CdO6Pt3 (space group Cmmm); PBEsol; formation energy: -0.77 eV/atom
Ag2CdSnTe4 (space group I-42m); PBEsol; formation energy: -0.16 eV/atom
Sc2HfCu (space group P4/mmm), +1% uniaxial strain along [001], other dimensions held; PBEsol (remark: without LO-TO splitting); highest zone-center phonon frequency: 190 cm-1
Pt2ZnZr (space group P4/mmm); HSE12s; elastic Debye temperature: 284.1 K
As5B2Ga4Sb (space group P3m1); PET-MAD-S 1.6 (machine-learned potential); volume: 20.4 Å³/atom
AlAsO4 (space group Cmmm); PBEsol; static dielectric constant: 12.4
GeO6Ti2 (space group P-31m); rigid-ion Morse (force field); lowest optical phonon at the zone centre (negative if imaginary): 172.1 cm⁻¹
AuBa2Ca (space group P4/mmm); AM05; formation energy: -0.32 eV/atom